DFT results

| Compound | Case | Method | Result |
|---|---|---|---|
| alpha-quartz SiO2 | As–O complex (As_Si–O_i), charge 0, spin 1/2, about C1 symmetry | HSE06 hybrid DFT | total spin population on the As atoms -0.02 electrons; total spin population on the O atoms 1.02 electrons; total spin population on the Si atoms 0.00 electrons |
| GaAs | C in an interstitial position (C_i), charge 0, spin 1, about Cs symmetry | HSE06 hybrid DFT | total spin population on the As atoms 0.96 electrons; total spin population on the C atoms 0.79 electrons; total spin population on the Ga atoms 0.24 electrons |